Computed values

According to r2SCAN+rVV10, the reaction O-H* + HfCl4 → O-HfCl3* + HCl at a full inhibitor layer of benzotriazole (bound by benzotriazole + OH* → C6H4N3* + H2O; 4.2 per nm²), less one molecule per cell, on a-HfO2 with a surface OH coverage of 6.7 per nm² (1.19 nm² periodic slab model) (remark: not checked against measurements; an unconfirmed saddle; one patch of a glass that a learned potential made) has a ΔE‡ relative to the separated reactants of -0.08 eV, an activation barrier from the adsorbed state of 1.05 eV and an ETS(inhibited) − ETS(uninhibited), each at its best site of 1.56 eV.

According to transition-state theory on r2SCAN+rVV10, the reaction Ir(acac)3 → C15H20IrO6* + H* (by C-H scission; Ir(acac)3 = tris(acetylacetonato)iridium) on clean Ru(0001) (lateral cell area 1.57 nm², under 10 Pa of gas) (remark: this method missed its lab check on sticking probabilities) has a log10 of the reverse rate constant in s⁻¹ at 250 °C of 4.9 and a decadic logarithm of the reaction probability per incident molecule at 250 °C of 0.0.

At the transition-state theory on r2SCAN+rVV10 level, the reaction [C4H10Si]H* + Ru(EtCp)2 → [C4H10Si]Ru(EtCp)* + EtCpH (Ru(EtCp)2 = bis(ethylcyclopentadienyl)ruthenium) at a full inhibitor layer of butylsilane (bound by SiH3(nBu) → SiC4H11* + ½ H2; 5.6 per nm²), less one molecule per cell, on bare TiN(100) (1.78 nm² cell, gas at 10 Pa) (remark: not checked against measurements; from a constrained structure, not a true saddle; other bonds change too; with estimated vibrations) shows an Arrhenius activation energy for reaction from the adsorbed state (250 °C) of 5.57 eV, a log10(A / s⁻¹) for the reaction from the adsorbed state at 250 °C of 13.5, a base-10 logarithm of the unimolecular rate constant from the adsorbed state in s⁻¹ at 250 °C of -40.1 and a decadic logarithm of the reaction probability per incident molecule at 250 °C of -53.4.

At the r2SCAN+rVV10 level, the reaction MoCl5 → MoCl4(Cl)* + Cl* (in which the surface's Si-Cl bond parts, with what it took from the surface in brackets) on α-cristobalite SiO2(101) with 4.9 Cl per nm² (1.63 nm² cell) shows a Cl–Si separation at the saddle point for the bond that forms of 2.24 Å, a Si–Cl separation at the saddle point for the bond that breaks of 2.82 Å, a TS imaginary frequency (lower bound) of 122 cm-1 and a ΔE_ZPE of the transition state with respect to the isolated reactants of 0.01 eV.